Q: What does r2SCAN meta-GGA give for Rb2YTe3O12 [R-3m, rhombohedral]?
A: The states at the Fermi level is 0.33 per eV per atom.

Q: What does r2SCAN meta-GGA give for Co4RuAl5 [P4/mmm]?
A: The log moment slope with log volume is 5.82 and the hydrostatic bulk modulus is 176 GPa.

Task: estimate the r2SCAN meta-GGA result for Ca2Zn3Ge [Pmc2_1, orthorhombic].
Answer: elastic constant (C11) 122 GPa, elastic constant (C12) 44.4 GPa, elastic constant (C13) 23.6 GPa, elastic constant (C22) 96.4 GPa, elastic constant (C23) 28.2 GPa and elastic constant (C33) 96.2 GPa

Task: estimate the r2SCAN meta-GGA result for Ba2Pd4AgSn3 [P-4m2, tetragonal].
Answer: resistivity times mean free path along worst axis 35.6 ×10⁻¹⁶ Ω m²

Q: What does r2SCAN meta-GGA give for NbPd2Al3 [P4/mmm, tetragonal]?
A: The field gradient Vzz (Nb) is 5.84 ×10²¹ V/m², the field gradient's asymmetry (Nb) is 0.00, the quadrupole coupling size (Nb) is 45.2 MHz, the highest NQR line (Nb) is 7.53 MHz, the field gradient Vzz (Pd) is 3.37 ×10²¹ V/m² and the field gradient's asymmetry (Pd) is 0.00.

Task: estimate the r2SCAN meta-GGA result for GaNbS2 [P-6m2, hexagonal].
Answer: electrons per atom (filled shells, Ga 4s) 1.4, band centre from the Fermi level (filled shells, Ga 4s) -5.08 eV, electrons per atom (filled shells, Ga 4p) 1.5, electrons per atom (filled shells, Nb 4d) 4.2, electrons per atom (filled shells, S 3p) 4.4 and band centre from the Fermi level (filled shells, S 3p) -3.90 eV

Task: estimate the r2SCAN with spin–orbit coupling result for pyrochlore Lu2Ti2O7.
Answer: valence spin splitting 0.00 meV, valence spin splitting coefficient α 0.00 eV Å, conduction spin splitting 0.00 meV and conduction spin splitting coefficient α 0.00 eV Å

Task: estimate the r2SCAN+rVV10 result for CaIn2SnBi2 [Pmc21].
Answer: field gradient Vzz (Ca) 0.98 ×10²¹ V/m², field gradient's asymmetry (Ca) 0.49, quadrupole coupling size (Ca) 0.962 MHz, highest NQR line (Ca) 0.201 MHz, field gradient Vzz (Sn) -11.6 ×10²¹ V/m² and field gradient's asymmetry (Sn) 0.20